Simulation summary

formula, space group, theory, average Ti-site bond length (3 nearest neighbors) [Å]
Ta2Ti4CN2, "C2, monoclinic", r2SCAN meta-GGA, 2.117